Computed values

At the HSE06+D3(BJ) level, InSSbSe2 in P3m1, No. 156 (+4.5% shear, axes [11-20] and [1-100]) shows a lowest q = 0 optical phonon frequency ν_opt (minus sign if imaginary) of 39.44 1/cm.
At the HSE06+D3(BJ) level, Se3TeZr2 in P3m1, No. 156 shows a lowest q = 0 optical phonon frequency ν_opt (minus sign if imaginary) of 33.16 1/cm.
At the DFT (PBEsol) level, FePbRuZr in F-43m, No. 216 shows a lowest q = 0 optical phonon frequency ν_opt (minus sign if imaginary) of 164.3 1/cm.
At the DFT (r2SCAN) level, BiGa2P in P3m1, No. 156 (remark: metallic, and in good metals electrons carry most of the heat; the lattice part leaves out scattering by electrons, so may be too high) shows a lowest q = 0 optical phonon frequency ν_opt (minus sign if imaginary) of 41.16 1/cm, a κl,avg (300 K) of 10.09 W/m·K, a 300 K lattice thermal conductivity (LTC) transverse to the c axis of 11.19 W/m·K and an isotropic average of the lattice thermal conductivity tensor at 300 K in the absence of isotopic disorder of 10.18 W/m·K.
According to DFT (r2SCAN), Cu3O2Rb in P-3m1, No. 164 has a lowest q = 0 optical phonon frequency ν_opt (minus sign if imaginary) of 45.81 1/cm, a κl,avg (300 K) of 1.066 W/m·K, a 300 K lattice thermal conductivity (LTC) transverse to the c axis of 1.412 W/m·K, a c-axis lattice thermal conductivity at 300 K of 0.374 W/m·K and an isotropic average of the lattice thermal conductivity tensor at 300 K in the absence of isotopic disorder of 1.076 W/m·K.
At the DFT (PBEsol) level, As2Ga4NSb in I-4, No. 82 shows a lowest q = 0 optical phonon frequency ν_opt (minus sign if imaginary) of 73.00 1/cm.
According to hybrid DFT (HSE06), chalcopyrite GeMgP2 ((100) biaxial strain, ε = +2%) has a lowest q = 0 optical phonon frequency ν_opt (minus sign if imaginary) of 115.6 1/cm.
At the r2SCAN+D3(BJ) level, PSb3 in P-1, No. 2 shows a lowest q = 0 optical phonon frequency ν_opt (minus sign if imaginary) of 45.04 1/cm.